Computed values

Compound; Space group; experiment; Functional; Result
hexagonal SnMgNa2; P63/mmc; -; r²SCAN+rVV10; "crystallographic density D_x 2.88 g/cc; energy relative to competing phases -35 meV atom⁻¹; energy of cohesion 2.17 eV per atom"
Li2Si5B50O18; P1; -; r²SCAN+rVV10; "crystallographic density D_x 2.59 g/cc; energy relative to competing phases 52 meV atom⁻¹; energy of cohesion 6.42 eV per atom"
CdCrSe2; Cm; -; r2SCAN; "crystallographic density D_x 5.55 g/cc; energy of cohesion 3.03 eV per atom; Fermi-level density of states 0.035 per eV per atom"
Mn3Si; Fm-3m; density 6.71 g/cm³ (low temperature form, pycnometry); r2SCAN; "crystallographic density D_x 7.12 g/cc; energy of cohesion 3.79 eV per atom; Fermi-level density of states 0.52 per eV per atom"
VTcI6; P42/m; -; r²SCAN+rVV10; "crystallographic density D_x 5.09 g/cc; energy relative to competing phases 3 meV atom⁻¹; energy of cohesion 2.99 eV per atom"
tetragonal CaBeF4 (calcium tetrafluoroberyllate); I41/a; -; PBE; "crystallographic density D_x 3.06 g/cc; energy relative to competing phases 31 meV atom⁻¹; energy of cohesion 5.30 eV per atom"
monoclinic RbBS3; P21/c; -; r2SCAN; "crystallographic density D_x 2.67 g/cc; energy relative to competing phases -1 meV atom⁻¹; energy of cohesion 4.00 eV per atom"
tetragonal CdMgBaAs2; I-4m2; -; r²SCAN+rVV10; "crystallographic density D_x 5.47 g/cc; energy relative to competing phases 40 meV atom⁻¹; energy of cohesion 3.24 eV per atom"
Ta2Bi; P-3m1; -; r²SCAN+rVV10; "crystallographic density D_x 12.70 g/cc; energy relative to competing phases 190 meV atom⁻¹; energy of cohesion 6.22 eV per atom; Fermi-level density of states 0.81 per eV per atom"
rhombohedral NbKI6; R-3; -; r²SCAN+rVV10; "crystallographic density D_x 4.44 g/cc; energy relative to competing phases 53 meV atom⁻¹; energy of cohesion 2.79 eV per atom"
tetragonal PdK2I5; P4/mcc; -; r²SCAN+rVV10; "crystallographic density D_x 4.18 g/cc; energy relative to competing phases 46 meV atom⁻¹; energy of cohesion 2.60 eV per atom; Fermi-level density of states 0.08 per eV per atom"
monoclinic TiAlLaO5; C2/m; -; r2SCAN; "crystallographic density D_x 5.61 g/cc; energy relative to competing phases 98 meV atom⁻¹; energy of cohesion 6.74 eV per atom"
triclinic Ga3ZnAsTe4; P1; -; r2SCAN; "crystallographic density D_x 5.50 g/cc; energy relative to competing phases 12 meV atom⁻¹; energy of cohesion 2.89 eV per atom"
orthorhombic RhF7; Fmm2; -; r2SCAN; "crystallographic density D_x 3.35 g/cc; energy relative to competing phases 192 meV atom⁻¹; energy of cohesion 2.51 eV per atom"
monoclinic SnBrCl; Cm; -; r²SCAN+rVV10; "crystallographic density D_x 4.12 g/cc; energy of cohesion 3.01 eV per atom"
hexagonal Al3Pd2La; P6/mmm; -; PBEsol; "crystallographic density D_x 6.57 g/cc; Fermi-level density of states 0.46 per eV per atom"